cubic boron monoarsenide, Be_{B} center, net charge -1 e; PBEsol; Be–As distance to the 4 nearest As neighbors: 2.12 Å; Be–As bond-stretching stiffness for each of the 4 As atoms closest to Be: 8.5 eV/Å²
zinc-blende InAs (space group F-43m), Be on In's site, charge -1; PBEsol; Be–As distance to the 4 nearest As neighbors: 2.33 Å